interstitial Pt in a-SiN:H with 20 at.% H, in charge state +3, EF = (E_VBM + E_CBM)/2, averaged over the most favourable site per cell | DD-PBE0 on r²SCAN geometries (remark: not checked against measurements; the glass is a bond-switching model; charge or spin leaves the guest in some cells; the guest binds to a flaw of the glass in some cells) | solution energy relative to an isolated Pt atom 0.89 eV
amorphous HfAl2O5 with one added W atom, q = 0, ensemble mean over amorphous models, lowest-energy site in each | r²SCAN+rVV10 on r²SCAN geometries (remark: not checked against measurements; a learned potential made the glass; the glass settled further in some cells) | solution energy with respect to elemental bulk W 4.78 eV | solution energy relative to an isolated W atom -3.58 eV
glassy Al3O3N, one N2 molecule, energetically preferred site in one glass model, centered 2.08 Å from the nearest atom of the unperturbed network, closest approach N–O at 2.34 Å | rev-vdW-DF2 on r²SCAN+rVV10 geometries (remark: not checked against measurements; a learned potential made the glass; for the intact gas, which may also react with the glass) | solution energy E_sol (gas-phase reference, negative = bound) 1.85 eV
molybdenum monocarbide [P-6m2, hexagonal], point defect Pt_Mo, Δμi ≤ 0 and vacancy E_f ≥ 0 as the only bounds on the rich limits, no limits from other compounds | RPBE on r²SCAN geometries (remark: not checked against measurements) | heat of solution of bulk platinum at the Mo-rich limit 2.75 eV | heat of solution of bulk platinum at the C-rich limit 2.38 eV